Calculated properties

When Co<sub>5</sub>GaC<sub>2</sub> in Immm is calculated with MACE-MPA-0 (machine-learned potential) (remark: not the ground state), the volume is 9.4 Å³ per atom.

We ran AM05 on scandium tantalate in Cmmm and found that its volume is 11.8 Å³ per atom.

When K3H2F in Immm is calculated with SCAN+rVV10, the volume is 20.4 Å³ per atom.

When CsNa2TaS4 in I-42m is calculated with HSE06 hybrid DFT, the volume is 29.9 Å³ per atom.

We ran r2SCAN meta-GGA on ordered Zr<sub>2</sub>Se<sub>0.75</sub>S<sub>0.25</sub> in Imm2 and found that its volume is 21.6 Å³ per atom.

We ran r2SCAN+rVV10 on RhNi<sub>4</sub>Cu<sub>4</sub> in I4/mmm and found that its volume is 11.2 Å³ per atom.

We ran GGA-PBEsol on UPtIn in P-62m and found that its volume is 20.9 Å³ per atom.

When ordered Hg<sub>0.5</sub>Zn<sub>0.5</sub>Te in Pmn2<sub>1</sub> is calculated with r2SCAN meta-GGA, the volume is 31.8 Å³ per atom.

We ran MACE-MPA-0 (machine-learned potential) on Hf4MoGe3 in I4/mcm and found that its volume is 18.0 Å³ per atom.

When ZrTaNi<sub>4</sub> in F-43m is calculated with EAM (force field), the volume is 13.0 Å³ per atom.

We ran r2SCAN meta-GGA on Au3Sb2 in Pbam and found that its volume is 25.0 Å³ per atom.

When FrAg<sub>2</sub>CuTeS in Cm is calculated with r2SCAN meta-GGA, the volume is 34.9 Å³ per atom.